Calculated properties

With HSE06, we obtain for N on O's site in amorphous In-Ga oxide (In:Ga = 1:2) (at an O site originally bonded to Ga at 1.78 Å, In at 2.05 Å, In at 2.12 Å) (remark: a learned potential made the glass; not checked against measurements, and a related check on crystals missed; a single hole may be bound too weakly; one site in one model; includes a lasting rearrangement of the glass) an effective U of the defect of 1.65 eV.
With r2SCAN-D4//ωB97X-D3(BJ), we obtain for the gas-phase dissociative ionization e⁻ + tfac → CH3C(O)CHCO + CF3⁺ + 2 e⁻ (parent molecule: the neutral radical of the trifluoroacetylacetonato ligand) (remark: not checked against measurements) a thermochemical threshold at 0 K of 10.22 eV.